Simulation summary

According to r²SCAN+rVV10, LiSc4O5 in I4/m has a compression modulus of 180 GPa.

According to r²SCAN+rVV10, Pb2TeS in R-3m has a volumetric mass density of 7.95 g/cm3, a decomposition energy ΔE$_{d}$ (compound minus competing phases) of 23 meV/atom and a crystal binding energy relative to isolated atoms of 3.50 eV/atom.

At the r²SCAN+U level, ScV2O6 in Pc shows a volumetric mass density of 4.17 g/cm3 and a decomposition energy ΔE$_{d}$ (compound minus competing phases) of 92 meV/atom.

According to r²SCAN+rVV10, trigonal As$_{2}$SbSn$_{3}$ in P$\bar{3}$m1 has a heat of formation of -0.05 eV/atom.